Computed values

SG4 run on ordered Ba0.5Ca0.5As [P-6m2, No. 187] finished: Hill shear modulus = 24.34 GPa, polycrystalline Young's modulus (Hill) = 61.40 GPa, single-crystal elastic constant C11 = 74.13 GPa, single-crystal elastic constant C12 = 34.18 GPa, single-crystal elastic constant C13 = 24.77 GPa, single-crystal elastic constant C33 = 71.16 GPa
PBEsol run on Ba3NiO4 [I4/mmm, No. 139] finished: Hill shear modulus = 37.60 GPa, polycrystalline Young's modulus (Hill) = 99.39 GPa, single-crystal elastic constant C11 = 203.3 GPa, single-crystal elastic constant C12 = 110.7 GPa, single-crystal elastic constant C13 = 39.23 GPa
PET-OMat-S (machine-learned potential) run on Pb7SnS8 [P4/mmm, No. 123] finished: Hill shear modulus = 26.29 GPa, polycrystalline Young's modulus (Hill) = 67.24 GPa, single-crystal elastic constant C11 = 123.2 GPa, single-crystal elastic constant C12 = 14.52 GPa, single-crystal elastic constant C13 = 14.41 GPa, single-crystal elastic constant C33 = 123.6 GPa
MACE-MPA-0 (machine-learned potential) run on Sr2IrCu [R3m, No. 160] finished: Hill shear modulus = 12.36 GPa, polycrystalline Young's modulus (Hill) = 31.91 GPa, single-crystal elastic constant C11 = 79.54 GPa, single-crystal elastic constant C12 = 32.95 GPa, single-crystal elastic constant C13 = 7.02 GPa, single-crystal elastic constant C33 = 24.75 GPa
MACE-MPA-0 (machine-learned potential) run on Sr2IrRhN2 [Pmmm, No. 47] finished: Hill shear modulus = 35.37 GPa, polycrystalline Young's modulus (Hill) = 92.53 GPa, ν_VRH = 0.308, polycrystalline longitudinal sound velocity = 4.142 km s⁻¹, polycrystalline shear wave velocity = 2.182 km s⁻¹, Debye temperature ΘD from the average sound velocity = 274.3 K
MACE-MPA-0 (machine-learned potential) run on Ti2AuC [R-3m] finished: Hill shear modulus = 59.72 GPa, polycrystalline Young's modulus (Hill) = 156.9 GPa, single-crystal elastic constant C11 = 224.8 GPa, single-crystal elastic constant C12 = 89.76 GPa, single-crystal elastic constant C13 = 98.82 GPa, single-crystal elastic constant C33 = 240.9 GPa
PET-MAD-S 1.6 (machine-learned potential) run on CuGe2As3 [Imm2] finished: Hill shear modulus = 31.71 GPa, polycrystalline Young's modulus (Hill) = 81.95 GPa, ν_VRH = 0.292, polycrystalline longitudinal sound velocity = 4.461 km s⁻¹, polycrystalline shear wave velocity = 2.418 km s⁻¹, Debye temperature ΘD from the average sound velocity = 286.1 K
PET-OMAD-S (machine-learned potential) run on CaMg2Se3 [Immm, No. 71] finished: Hill shear modulus = 36.81 GPa, polycrystalline Young's modulus (Hill) = 91.44 GPa, ν_VRH = 0.242, polycrystalline longitudinal sound velocity = 5.128 km s⁻¹, polycrystalline shear wave velocity = 2.991 km s⁻¹, Debye temperature ΘD from the average sound velocity = 353.0 K
PET-OMAD-S (machine-learned potential) run on LaAuAl6 [P4/mmm, No. 123] finished: Hill shear modulus = 28.74 GPa, polycrystalline Young's modulus (Hill) = 76.70 GPa, single-crystal elastic constant C11 = 109.6 GPa, single-crystal elastic constant C12 = 49.82 GPa, single-crystal elastic constant C13 = 66.83 GPa, single-crystal elastic constant C33 = 112.2 GPa
SevenNet-l3i5 (machine-learned potential) run on IrRhZnAl [F-43m, No. 216] finished: Hill shear modulus = 58.17 GPa, polycrystalline Young's modulus (Hill) = 159.1 GPa, single-crystal elastic constant C11 = 247.2 GPa, single-crystal elastic constant C12 = 176.1 GPa, single-crystal elastic constant C44 = 80.95 GPa, ν_VRH = 0.367
PET-MAD-S 1.6 (machine-learned potential) run on PtZn3 [P63/mmc, No. 194] finished: Hill shear modulus = 51.15 GPa, polycrystalline Young's modulus (Hill) = 134.4 GPa, single-crystal elastic constant C11 = 195.9 GPa, single-crystal elastic constant C12 = 84.16 GPa, single-crystal elastic constant C13 = 83.45 GPa, single-crystal elastic constant C33 = 191.0 GPa
PBEsol run on ordered In0.5Al0.5Te [Cc, No. 9] finished: Hill shear modulus = 15.42 GPa, polycrystalline Young's modulus (Hill) = 37.81 GPa, ν_VRH = 0.226, polycrystalline longitudinal sound velocity = 2.811 km s⁻¹, polycrystalline shear wave velocity = 1.673 km s⁻¹